DFT results

Within DFT (LDA), AgCd2AlSe4 (I-42m) is found to have a cell volume per atom of 25.1 Å3/atom. LiInGeS4 (I-4) was studied in WC, where its cell volume per atom equals 23.5 Å3/atom. Ni5GaP (P4/mmm) ((100) biaxial strain, ε = +0.8%) was studied in DFT-r2SCAN, where its cell volume per atom equals 11.3 Å3/atom. ZnSnN2 (R3m) was studied in DFT-r2SCAN, where its cell volume per atom equals 13.6 Å3/atom. Within DFT-HSE06, CrRu3 (Pmmn) is found to have a cell volume per atom of 12.8 Å3/atom. Within DFT-r2SCAN, LiZn2SbSe4 (I-42m) is found to have a cell volume per atom of 25.7 Å3/atom. Within DFT-r2SCAN, Mn2Hg2STe3 (R3m) (remark: not the ground state) is found to have a cell volume per atom of 31.3 Å3/atom. Within PET-OMat-S (machine-learned potential), ScNiPd3In (R3m) is found to have a cell volume per atom of 16.6 Å3/atom.